Computed values

crystal	case	method	remark	formation energy of the most stable site plus percolation barrier for migration, charge +1 [eV]
low-density amorphous InGaZnO4 (mass density 5.24 g/cm³) containing an H_i defect	number of atoms: 168, sample index: 8, Fermi level: CBM, reference: ½H2	HSE06 (relaxed in HSE06)	a learned potential made the glass; the activation energy is too high, to judge by measurements	0.57